[r2SCAN+rVV10] α-cristobalite SiO2(101) with 4.9 single silanols per nm², band of the O-H stretch of weakly hydrogen-bonded OH bonded to Si (the lower in wavenumber of 2 such; 2 modes per cell) at the reacting site before the step O-SiMe3* + Si2Cl6 → O-Si(SiCl3)Cl2* + SiMe3Cl (earlier: SiMe3(NMe2) binds at O-H and loses NMe2 as HNMe2; SiCl3 = trichlorosilyl), 1.6 nm² cell (remark: not checked against measurements): infrared intensity per cell for polarization perpendicular to the surface = 31 km/mol